Simulation summary

With DFT (PBEsol), we obtain for L11 PtCu (R-3m) a ρλ figure of merit for c-axis transport of 14.41 10⁻¹⁶ Ω m².
With AM05, we obtain for hexagonal close-packed rhenium (ε_biax = -2.4% in the (0001) plane) a ρλ figure of merit for c-axis transport of 4.054 10⁻¹⁶ Ω m², a strain energy of 47.50 meV/atom and a ⟨σ∥⟩ (tension positive) of -22.59 GPa.